Calculated properties

Q: What does RPBE give for Co(0001) surface alloy with 25 at.% Zn in the outermost layer (remark: the added element's arrangement is assumed)?
A: The d-band center position of Co in the first atomic layer, with EF as zero is -1.41 eV and the d-band center position of Zn in the first atomic layer, with EF as zero is -6.64 eV.